| Formula | Symmetry | Case | experimental value | Method | Remark | Result |
|---|---|---|---|---|---|---|
| As1 O2 Ti3 | P-3m1, no. 164 | - | - | r²SCAN+rVV10 | - | electronic density of states near the Fermi level (within about 0.2 eV) 0.779 states/eV per atom |
| As4 Te3 | R-3m, no. 166 | +2.4% biaxial strain in the (0001) plane | - | optB88-vdW | doubtful: the average over energy may be far from the value at the Fermi level itself, and can even change the other way | electronic density of states near the Fermi level (within about 0.2 eV) 0.090 states/eV per atom |
| Sr2Sn2Bi | Cmmm | - | - | BLYP | - | electronic density of states near the Fermi level (within about 0.2 eV) 0.375 states/eV per atom |
| Sn5C3Si2 | Imm2 | - | - | DFT (PBEsol) | - | electronic density of states near the Fermi level (within about 0.2 eV) 0.293 states/eV per atom |
| Lu6 S1 Te2 | C2/m, no. 12 | - | - | vdW-DF-C09 | - | electronic density of states near the Fermi level (within about 0.2 eV) 1.102 states/eV per atom |
| YRh2P2 | P4/nmm | +1% uniaxial strain along [001] | - | DFT (PBEsol) | - | electronic density of states near the Fermi level (within about 0.2 eV) 0.472 states/eV per atom; strain energy E_s 0.661 meV atom⁻¹; uniaxial stress σ (positive in tension) 1.586 GPa |
| Ni2 Pd1 Sn2 | P3m1, no. 156 | +0.5% biaxial strain in the (0001) plane | - | r2SCAN meta-GGA | - | electronic density of states near the Fermi level (within about 0.2 eV) 0.434 states/eV per atom; strain energy E_s 0.688 meV atom⁻¹; mean biaxial stress (tension positive) 1.531 GPa |
| Hf2 S2 Se4 V1 | P-3m1, no. 164 | +0.8% uniaxial strain along [0001] | - | DFT (PBEsol) | - | electronic density of states near the Fermi level (within about 0.2 eV) 0.230 states/eV per atom; spin polarization around the Fermi energy 76.84 %; highest spin magnetic moment among all atomic sites 1.493 Bohr magnetons |
| Ni1 Rh1 Ti5 V1 | Pmm2, no. 25 | - | - | DFT (PBEsol) | - | electronic density of states near the Fermi level (within about 0.2 eV) 1.180 states/eV per atom |
| C1 Ga1 V2 | P6_3/mmc, no. 194 | +0.5% uniaxial strain along [1-100] | - | HSE06 hybrid DFT | - | electronic density of states near the Fermi level (within about 0.2 eV) 0.432 states/eV per atom |
| CoMn | P3m1 | +2.4% biaxial strain in the (10-10) plane | - | DFT-LDA | - | electronic density of states near the Fermi level (within about 0.2 eV) 1.424 states/eV per atom; mean Fermi velocity ⟨v_F⟩ 2.438 10⁵ m/s; spin polarization around the Fermi energy -4.23 %; highest spin magnetic moment among all atomic sites 1.361 Bohr magnetons |
| B6 Hf2 Ta1 | P6/mmm, no. 191 | - | - | r²SCAN-L | - | electronic density of states near the Fermi level (within about 0.2 eV) 0.195 states/eV per atom |
| As1 Fe1 Pd1 | P4/nmm, no. 129 | - | - | r2SCAN meta-GGA | - | electronic density of states near the Fermi level (within about 0.2 eV) 0.683 states/eV per atom; spin polarization around the Fermi energy -32.97 %; highest spin magnetic moment among all atomic sites 2.884 Bohr magnetons |
| Fe1 Ni3 Pt1 | Imm2, no. 44 | - | - | HSE06 hybrid DFT | - | electronic density of states near the Fermi level (within about 0.2 eV) 0.360 states/eV per atom; spin polarization around the Fermi energy -43.47 %; highest spin magnetic moment among all atomic sites 3.441 Bohr magnetons |
| FePt | Pm-3m | - | FePt (CuAuI type, P4/mmm): ordered moment = 2.8 μB (for Fe, 300 K, ordered, moment parallel to c, neutron diffraction) | SCAN | not the ground state | electronic density of states near the Fermi level (within about 0.2 eV) 1.022 states/eV per atom; mean Fermi velocity ⟨v_F⟩ 3.863 10⁵ m/s; spin polarization around the Fermi energy -72.82 %; highest spin magnetic moment among all atomic sites 3.232 Bohr magnetons; E − E(P4/mmm) 191.0 meV atom⁻¹ |
| ZrNbI6 | P-31m | - | - | r²SCAN+D3(BJ) | doubtful: a missing or small moment may come from starting with too little spin, or none | electronic density of states near the Fermi level (within about 0.2 eV) 0.930 states/eV per atom |
| Zr3AlN | Cmcm | - | - | r²SCAN+D3(BJ)-ATM | - | electronic density of states near the Fermi level (within about 0.2 eV) 0.524 states/eV per atom |
| As1 C1 Hf2 | P6_3/mmc, no. 194 | on the lattice of Hf2CSb | - | WC | - | electronic density of states near the Fermi level (within about 0.2 eV) 0.584 states/eV per atom |
| Bi-IV | - | -2.25% biaxial strain in the (010) plane | - | HSEsol+SOC | - | electronic density of states near the Fermi level (within about 0.2 eV) 0.454 states/eV per atom |
| HfIrGa5 | P4/mmm | - | - | HSE06 hybrid DFT | - | electronic density of states near the Fermi level (within about 0.2 eV) 0.311 states/eV per atom |
| Co3Ni5 | P4/mmm | on the lattice of Co3Cu5 | - | r2SCAN meta-GGA | - | electronic density of states near the Fermi level (within about 0.2 eV) 0.879 states/eV per atom; spin polarization around the Fermi energy -65.97 %; highest spin magnetic moment among all atomic sites 2.042 Bohr magnetons; orbital magnetic moment μ_L of the most magnetic species 0.068 Bohr magnetons |
| Rh5Ni | Cmmm | on the lattice of Rh5Pt | - | r2SCAN meta-GGA | - | electronic density of states near the Fermi level (within about 0.2 eV) 1.232 states/eV per atom; spin polarization around the Fermi energy -4.74 %; arithmetic mean of the Voigt and Reuss shear moduli 115.2 GPa; aggregate Young's modulus Y (VRH) 289.9 GPa; highest spin magnetic moment among all atomic sites 1.027 Bohr magnetons; Hill-averaged Poisson ratio 0.258 |
| Ag2 Al5 Ti1 | I4/mmm, no. 139 | on the lattice of TiCo2Al5 | - | HSE12 | - | electronic density of states near the Fermi level (within about 0.2 eV) 0.255 states/eV per atom |
| Hg1 V1 | R-3m, no. 166 | - | - | DFT (PBEsol) | not the ground state | electronic density of states near the Fermi level (within about 0.2 eV) 1.172 states/eV per atom; mean Fermi velocity ⟨v_F⟩ 2.750 10⁵ m/s; spin polarization around the Fermi energy 9.22 %; highest spin magnetic moment among all atomic sites 0.437 Bohr magnetons; E − E(P21/m) 201.5 meV atom⁻¹ |
| Pt3 W1 | Pm-3n, no. 223 | - | - | r2SCAN meta-GGA | - | electronic density of states near the Fermi level (within about 0.2 eV) 0.310 states/eV per atom |
| Mn4CuC2As | P-6m2 | - | - | HISS | - | electronic density of states near the Fermi level (within about 0.2 eV) 0.284 states/eV per atom; spin polarization around the Fermi energy 37.62 %; highest spin magnetic moment among all atomic sites 3.924 Bohr magnetons |
| Fe2 S2 Tl1 | I4/mmm, no. 139 | - | - | AM05 | - | electronic density of states near the Fermi level (within about 0.2 eV) 0.302 states/eV per atom |
| Mo1 Nb1 W5 | Fmm2, no. 42 | +1% biaxial strain in the (010) plane | - | r2SCAN meta-GGA | - | electronic density of states near the Fermi level (within about 0.2 eV) 0.405 states/eV per atom; strain energy E_s 4.981 meV atom⁻¹; mean biaxial stress (tension positive) 4.825 GPa |
| TaAu3 | Pmmn | - | - | HSE06 hybrid DFT | - | electronic density of states near the Fermi level (within about 0.2 eV) 0.242 states/eV per atom |
| Al5 Co1 Pt4 | P4/mmm, no. 123 | +4.5% shear strain between [001] and [100] | - | HSE06 hybrid DFT | - | electronic density of states near the Fermi level (within about 0.2 eV) 0.255 states/eV per atom; spin polarization around the Fermi energy 2.02 %; highest spin magnetic moment among all atomic sites 1.449 Bohr magnetons |
| Cr1 Ti1 V2 | P4/mmm, no. 123 | - | - | HSE06 hybrid DFT | - | electronic density of states near the Fermi level (within about 0.2 eV) 1.137 states/eV per atom; mean Fermi velocity ⟨v_F⟩ 4.669 10⁵ m/s; C11 253.1 GPa; C12 165.9 GPa; C13 151.0 GPa; C33 281.1 GPa |
| Sn2 Te3 | R-3m, no. 166 | +3.6% biaxial strain in the (0001) plane | - | rev-vdW-DF2 | - | electronic density of states near the Fermi level (within about 0.2 eV) 0.577 states/eV per atom; mean biaxial stress (tension positive) 0.899 GPa |